First-principles data

When BaLaZr3Os2SnS (P4/nmm) is calculated with r²SCAN, the density is 7.92 g/cm3, the energy above the lowest-energy combination of other phases is 17 meV/atom, the cohesive energy (E_coh) is 6.09 eV/atom and the density of states at the Fermi level is 0.36 per eV per atom.
We ran r²SCAN on intermetallic Mn₃FeOs₄ (No. 229) and found that its density is 15.21 g/cm3, its energy above the lowest-energy combination of other phases is 84 meV/atom, its cohesive energy (E_coh) is 5.81 eV/atom and its density of states at the Fermi level is 0.36 per eV per atom.
We ran r²SCAN on CdSb2O6 (P-31m) and found that its density is 6.49 g/cm3, its energy above the lowest-energy combination of other phases is -47 meV/atom and its cohesive energy (E_coh) is 4.12 eV/atom.
We ran OFR2 on WPt (Pmma) and found that its density is 20.85 g/cm3 and its density of states at the Fermi level is 0.66 per eV per atom.
We ran r²SCAN on the cesium palladium rhodium oxide CsPd₂Rh₂O₈ (No. 11) and found that its density is 4.93 g/cm3, its energy above the lowest-energy combination of other phases is 0 meV/atom, its cohesive energy (E_coh) is 4.15 eV/atom and its density of states at the Fermi level is 0.15 per eV per atom.
When the lutetium rhodium oxide LuRhO₃ (No. 161) is calculated with r²SCAN, the density is 9.16 g/cm3 and the cohesive energy (E_coh) is 6.00 eV/atom.
We ran r²SCAN on intermetallic MnCo₆Ir₂ (No. 162) and found that its density is 12.08 g/cm3, its energy above the lowest-energy combination of other phases is 118 meV/atom, its cohesive energy (E_coh) is 5.08 eV/atom and its density of states at the Fermi level is 0.84 per eV per atom.
We ran r2SCAN+rVV10 on Cs6Ga12Ge13Si4Sb5 (F-43m) and found that its density is 5.40 g/cm3, its energy above the lowest-energy combination of other phases is 60 meV/atom, its cohesive energy (E_coh) is 3.34 eV/atom and its density of states at the Fermi level is 0.21 per eV per atom.
We ran r²SCAN on ZrMoN2 (Pnma) and found that its density is 8.11 g/cm3, its energy above the lowest-energy combination of other phases is -34 meV/atom, its cohesive energy (E_coh) is 6.51 eV/atom and its density of states at the Fermi level is 0.29 per eV per atom.
When CoGe (P6/mmm) is calculated with r²SCAN, the density is 8.11 g/cm3, the cohesive energy (E_coh) is 4.37 eV/atom and the density of states at the Fermi level is 0.328 per eV per atom. When CoGe (Ni3Sn4 type, C2/m) is measured, the density is 8.24 g/cm³ (pycnometric).
We ran r2SCAN+D4 on ScGeTe₃ (No. 148) and found that its density is 5.29 g/cm3 and its energy above the lowest-energy combination of other phases is -28 meV/atom.
We ran r2SCAN+rVV10 on intermetallic SnBi (No. 194) and found that its density is 7.31 g/cm3, its energy above the lowest-energy combination of other phases is 68 meV/atom, its cohesive energy (E_coh) is 2.94 eV/atom and its density of states at the Fermi level is 0.13 per eV per atom.
We ran r²SCAN on ScTi2VO6 (R3) and found that its density is 4.46 g/cm3, its energy above the lowest-energy combination of other phases is 25 meV/atom and its cohesive energy (E_coh) is 6.74 eV/atom.
When the potassium bismuth hafnium sulfide K₃Bi₃HfS₈ (No. 166) is calculated with r2SCAN+rVV10, the density is 4.85 g/cm3, the energy above the lowest-energy combination of other phases is 40 meV/atom and the cohesive energy (E_coh) is 3.87 eV/atom.
When Pt3AgSn4 (Cmce) is calculated with r²SCAN, the density is 11.65 g/cm3, the energy above the lowest-energy combination of other phases is 55 meV/atom, the cohesive energy (E_coh) is 4.54 eV/atom and the density of states at the Fermi level is 0.35 per eV per atom.
When Rb₃BaGd₂Lu₂O₇N (No. 8) is calculated with r2SCAN+rVV10, the density is 7.33 g/cm3, the energy above the lowest-energy combination of other phases is 87 meV/atom and the cohesive energy (E_coh) is 5.71 eV/atom.
We ran rev-vdW-DF2 on MoTeSe (No. 159) and found that its density is 7.03 g/cm3 and its energy above the lowest-energy combination of other phases is 40 meV/atom.
We ran GGA-PBEsol on zirconium silicon selenide (ZrSiSe) (No. 129) and found that its density is 6.10 g/cm3, its energy above the lowest-energy combination of other phases is -131 meV/atom and its density of states at the Fermi level is 0.13 per eV per atom. In experiments on it, the density is 5.98 g/cm³ (tetragonal, X-ray density).
We ran r²SCAN on intermetallic Rh₇In₃Sn₆ (No. 162) and found that its density is 10.01 g/cm3, its energy above the lowest-energy combination of other phases is 73 meV/atom, its cohesive energy (E_coh) is 4.46 eV/atom and its density of states at the Fermi level is 0.35 per eV per atom.
When Na4Mg4RuBi3 (P-1) is calculated with r²SCAN, the density is 4.66 g/cm3, the energy above the lowest-energy combination of other phases is 277 meV/atom and the cohesive energy (E_coh) is 2.19 eV/atom.
We ran r²SCAN on the gadolinium scandium oxide GdSc₁₅O₂₄ (No. 6) and found that its density is 4.42 g/cm3, its energy above the lowest-energy combination of other phases is 99 meV/atom and its cohesive energy (E_coh) is 7.07 eV/atom.
When Ru2TaGe (I4/mmm) is calculated with r²SCAN, the density is 12.91 g/cm3, the energy above the lowest-energy combination of other phases is 33 meV/atom, the cohesive energy (E_coh) is 6.51 eV/atom and the density of states at the Fermi level is 0.34 per eV per atom.
We ran r2SCAN+rVV10 on the cesium platinum iridium telluride CsPtIr₂Te₆ (No. 162) and found that its density is 6.79 g/cm3, its energy above the lowest-energy combination of other phases is 70 meV/atom, its cohesive energy (E_coh) is 4.17 eV/atom and its density of states at the Fermi level is 0.49 per eV per atom.
When the magnesium gold tin oxide MgAu₂SnO₄ (No. 15) is calculated with r²SCAN, the density is 9.33 g/cm3 and the cohesive energy (E_coh) is 4.36 eV/atom.